1. Rh2BiTe3 (space group Pc): r2SCAN meta-GGA density 9.07 g/cm³, energy above competing phases 20 meV/atom, cohesive energy 3.75 eV/atom, states at Fermi level 0.45 per eV per atom
2. Au3Y (space group Cmcm): r2SCAN meta-GGA density 13.64 g/cm³, energy above competing phases 50 meV/atom, cohesive energy 4.31 eV/atom, states at Fermi level 0.39 per eV per atom
3. double perovskite MoZnBa2O6: r2SCAN meta-GGA density 6.62 g/cm³, energy above competing phases -6 meV/atom, cohesive energy 5.41 eV/atom
4. Nb31CrGe15B (space group Cm): GGA-PBEsol density 8.50 g/cm³, energy above competing phases 35 meV/atom, states at Fermi level 0.44 per eV per atom
5. HfGeTe (space group P4/nmm): r²SCAN+rVV10 density 9.91 g/cm³, energy above competing phases 16 meV/atom, cohesive energy 5.19 eV/atom, states at Fermi level 0.12 per eV per atom [experiment: density 9.88 g/cm³ (tetragonal, X-ray density)]
6. HfTi2Ir5 (space group Cmmm): OFR2 density 17.00 g/cm³, states at Fermi level 0.51 per eV per atom
7. Cu2NiGe (space group Pmmn): r²SCAN+rVV10 density 9.16 g/cm³, energy above competing phases 61 meV/atom, cohesive energy 4.39 eV/atom, states at Fermi level 0.34 per eV per atom
8. Cr7YCa7SiO32 (space group I222): r²SCAN+U density 3.27 g/cm³, energy above competing phases 32 meV/atom
9. MgLi2Cl4 (space group P4_122): r²SCAN+rVV10 density 2.16 g/cm³, energy above competing phases -2 meV/atom, cohesive energy 3.64 eV/atom
10. Sn5InPt3 (space group C2/c): r2SCAN meta-GGA density 10.66 g/cm³, energy above competing phases -4 meV/atom, cohesive energy 4.46 eV/atom, states at Fermi level 0.29 per eV per atom
11. InPt2Th (space group P6_3/mmc): r2SCAN meta-GGA density 14.21 g/cm³, energy above competing phases 1 meV/atom, cohesive energy 6.01 eV/atom, states at Fermi level 0.69 per eV per atom
12. Pd2Ca5Ge (space group I4/mcm): r2SCAN meta-GGA density 3.81 g/cm³, energy above competing phases 29 meV/atom, cohesive energy 3.44 eV/atom, states at Fermi level 0.51 per eV per atom